Computed values

an N vacancy near the interface of Si3N4 on the polar faces of Al0.25Ga0.75N, 1.4 Å into the Al0.25Ga0.75N from interface 1, the metal face, (0001), of Al0.25Ga0.75N against Si3N4 by r²SCAN (remark: one site in one model; shallow levels aren't counted) => lowest-energy charge state with the Fermi level at the Al0.25Ga0.75N valence band edge 3 e, lowest-energy charge state with the Fermi level at the Al0.25Ga0.75N CBM 0.00 e
interstitial O near the interface of SiO2 with Al0.25Ga0.75N of either polarity, 0.5 Å into the amorphous SiO2 from interface 2, the N face, (000-1), of Al0.25Ga0.75N against SiO2, bonded to 2 Si at charge 0, bonded to 1 Ga + 1 Si at charge -2 by r²SCAN (remark: one site in one model; shallow levels aren't counted; the defect moves or rebonds away from this site; its depth differs with its charge) => lowest-energy charge state with the Fermi level at the Al0.25Ga0.75N valence band edge 0.00 e, lowest-energy charge state with the Fermi level at the Al0.25Ga0.75N CBM -2 e